Calculated properties

Compound	Space group	Case	Method	Remark	Result
hydroxylated (101) face of α-cristobalite SiO2 with 4.9 OH nm⁻² present as single silanols	-	band of the rock of CH3 bonded to C (mixed with the Si-O stretch of O bonded to Mo and Si; Mo-O stretch of O bonded to Mo and Si; the lower in wavenumber of 2 such; one mode per cell) at the reacting site after the step O-MoCl4* + AlEt3 → O-MoEtCl3* + AlEt2Cl (earlier: MoCl5 binds at O-H and loses Cl as HCl), in-plane cell area of 1.6 nm²	DFT (PBEsol)	such values missed their lab check in r2SCAN+rVV10; another conformer than in r2SCAN+rVV10; the product may have lower forms	harmonic frequency ω 897 cm^-1
HfO2 (hafnium dioxide)	Pca2_1, no. 29	N_O-N_O pair, charge +1, at a 3-fold site of O, C1 symmetry, local vibrational mode: the only one, mainly a stretch of N-N	HSE06 at r²SCAN's lattice	its lab check passed, but had no case like this	harmonic frequency ω 1154 cm^-1
β-Si3N4(0001) covered with NH2 (6.0 nm⁻²) and NH (6.0 nm⁻²)	-	band of the N-H stretch of hydrogen-bonded NH bonded to two Si (the lower in wavenumber of 2 such; one mode per cell) at the reacting site after the step N-H* + SiCl4 → N-SiCl3* + HCl, in-plane cell area of 1.5 nm²	r²SCAN+rVV10	such values missed their lab check in r2SCAN+rVV10; the product may have lower forms	harmonic frequency ω 2987 cm^-1; harmonic wavenumber with deuterium substituted for hydrogen 2186 cm^-1
InP (indium monophosphide)	-	O_P-H_i pair, charge +2, Cs symmetry, local vibrational mode: the 3rd highest of 5, a bend or wag of H across its bond to O	PBEsol at r²SCAN's lattice	the structure may be metastable in r2SCAN	harmonic frequency calculated in the 64-atom host supercell with one k-point 564 cm^-1
Si(001)-(2×1) slab with the remaining surface sites passivated by hydrogen	-	band of the scissor of GeH2 bonded to Ge and Si (one mode per cell) at the reacting site after the step Ge2H6(g) → Ge2H5* + H* (at the two atoms of one dimer (bare Si and bare Si)), in-plane cell area of 2.4 nm²	DFT (PBEsol)	the product may have lower forms	harmonic frequency ω 819 cm^-1
a-InGaZnO4 (6.9 OH/nm²)	-	band of the bend of OH bonded to Ga and In (mixed with the antisymmetric deformation of SiH3 bonded to O; umbrella of SiH3 bonded to O; the higher in wavenumber of 2 such; one mode per cell) at the reacting site after the step O-H* + SiH3(NiPr2) → O-SiH3* + HNiPr2, in-plane cell area of 1.2 nm²	rev-vdW-DF2	such values missed their lab check in r2SCAN+rVV10; one small patch, and a learned potential made the glass; the product may have lower forms	harmonic frequency ω 977 cm^-1